Q: What does one-shot HSE06 on r2SCAN+rVV10 orbitals and geometries give for a free-standing (11-20) film of 6 cation layers cut from α (corundum, R-3c) Ga2O3 (indexed on a 5.0 × 5.0 × 13.4 Å cell, with 4 H2O taken up on each face per 39 Å² cell) (remark: not checked against measurements; some molecules are loosely bound and turn easily; sensitive to the arrangement of H; the k-mesh can miss a band edge)?
A: The ionization potential (IP) at the face with the higher vacuum level is 8.15 eV, the lower of the two faces' vacuum levels minus the valence band edge energy is 8.12 eV, the electron affinity χ on the side with the higher vacuum level is 3.22 eV, the depth of the conduction band minimum below the lower of the two surface vacuum levels is 3.19 eV and the computed electronic band gap (counting any surface states) is 4.93 eV.

Task: estimate the r2SCAN+rVV10 result for a Cl atom (bonded to Hf; one of 4 alike) of intact adsorbed HfCl4 on Si$_{0.5}$Ge$_{0.5}$(100)-(2×1) slab whose dimer atoms each carry one H (θ = 0.82 nm⁻²) (remark: one random arrangement of the alloy).
Answer: r(Cl-Hf) 2.31 Å and Δz above the uppermost heavy atom of the adsorbate-free surface 4.2 Å

Q: What does HISS give for an interstitial N atom in B4 ZnO (net spin moment: 1 μB for charge +2, 2 μB for charge +1, metastable defect configuration for charge +2) (remark: one charge is never the lowest (negative U); such values missed their lab check)?
A: The ħω_eff, charge state q = +2, along the +2/+1 configuration coordinate is 25 meV, the E$_{rel}$ (q = +1, from the q = +2 geometry) is 1.60 eV, the Huang–Rhys factor S for relaxation in charge state +1 from the geometry of charge state +2 is 54, the ħω_eff, charge state q = +1, along the +2/+1 configuration coordinate is 27 meV and the emission FWHM at 0 K for electron capture in charge state +2 is 0.53 eV.

Task: estimate the PBE0-D3(BJ) result for the gas-phase reaction MoO2(NEtMe)2 → MoO2(NEtMe) + NEtMe.
Answer: length of the Mo-N bond to the dissociating ligand before dissociation 1.933 Å, Wiberg-Mayer bond order to the leaving group (total) 0.92, relaxed force constant of the bond that breaks 375 N/m, Bader charge of the leaving ligand in the reactant -0.37 e and bond snapping energy (electronic, unrelaxed fragments) 359 kJ mol⁻¹